Crystal, Symmetry, Case, Theory, Result
rhombohedral CuScO₂, "R3̄m, #166", temperature: 300, "Boltzmann equation in PET-MAD, on a structure that the potential relaxed and DFT didn't", "fractional contribution of the wave-like channel to κph at room temperature from the BTE using a machine-learning potential (MLP) 0.70 %; proportion of heat-carrying phonon scattering due to 4-phonon interactions at room temperature (Peierls-Boltzmann equation, machine-learning force field) 15.0 %; phonon MFP at 50% of cumulative κL at room temperature from the Boltzmann transport equation with an MLIP 72.7 nm; lattice contribution to the a-axis thermal conductivity at room temperature (MLFF + BTE) 18.49 W m⁻¹ K⁻¹; κ_lat along the b axis at room temperature from the phonon Boltzmann equation with a machine-learned potential 18.49 W m⁻¹ K⁻¹; κL along c at room temperature (MLIP-BTE) 34.81 W m⁻¹ K⁻¹"
tetragonal NiPtS₂, "P4₂/m, #84", "(110) surface plane, NM calculation", DFT-r2SCAN, E_surf 1.05 J m-2
orthorhombic Sm₂GeO₅, "Pnma, #62", -, DFT-r2SCAN, shear modulus μ 69 GPa; elastic modulus (E) 179 GPa
trigonal GdYO₂Se, "P3m1, #156", -, DFT-r2SCAN, maximum local magnetic moment 6.86 μ_B; saturation magnetisation μ_0M_s 0.00 T; energy of the lowest non-ferromagnetic order relative to the ferromagnetic state -3 meV per magnetic atom
tetragonal Er₂Mo₂O₇, "I4₁/a, #88", -, "r2SCAN+U, quasi-harmonic to first order", "r2SCAN+U mean linear CTE at room temperature 10.0 ppm/K; r2SCAN+U mean CLTE, 300 K to 1000 K 11.1 ppm/K; average Grüneisen parameter at room temperature (r2SCAN+U) 2.22; isochoric thermal pressure coefficient γV at room temperature from r2SCAN with a Hubbard U correction 5.91 MPa/K"
monoclinic Mg₂NbO₂F₃, "P2/m, #10", -, DFT-r2SCAN, formation energy from the elements -3.35 eV/atom
rhombohedral KHoS₂, "R3̄m, #166", -, r2SCAN+rVV10, density 4.43 g/cm3; formation energy with respect to competing phases -215 meV/atom
Zn4BeO5, I-4, -, DFT-r2SCAN, net spin moment 0.00 μ_B/atom